DFT-PBEsol run on Co2Mn3Ni4Pt3 (space group #10) finished: lattice constant a = 4.375 Å, cell parameter along the b axis = 2.663 Å, unit cell dimension c = 12.53 Å, density ρ = 12.55 g cm⁻³, average nearest-neighbor distance = 2.551 Å, interaxial angle β in the conventional cell = 91.97 °
r²SCAN+rVV10 run on SbBTe (space group R-3m) finished: density ρ = 6.791 g cm⁻³, average nearest-neighbor distance = 2.591 Å, lattice constant a = 3.164 Å, unit cell dimension c = 44.03 Å, mean distance d_avg of the 3 nearest atoms from the Te site = 3.164 Å
DFT-PBEsol run on BCuHgSe4Zn (space group #82), ε = +1% along [100], all other strain components zero finished: E_strain = 0.633 meV atom⁻¹, applied uniaxial stress (σ > 0 for tension) = 1.040 GPa
rVV10 run on SnSe2 (space group Pa-3) finished: total energy with respect to the I4/mcm structure = -8.79 meV atom⁻¹
DFT-r2SCAN run on C2Si3Sn (space group #156), at a pressure of 8 GPa finished: (V − V_0)/V_0 = -5.428 %
BEEF-vdW run on Al3CrNi2 (space group #123), -1% (001) biaxial strain (remark: not the ground state) finished: N(E) within ~0.4 eV of E_F = 0.637 states/eV per atom, maximum local spin moment = 2.051 μ_B
DFT-r2SCAN run on rhombohedral LaAlO3 (space group R-3c), +3% shear strain between [0001] and [11-20] finished: m_e* = 0.61 m_0
PET-OMat-S (machine-learned potential) run on H4MnNBr3 (space group P63) (remark: not the ground state) finished: cell volume per atom = 18.8 Å^3/atom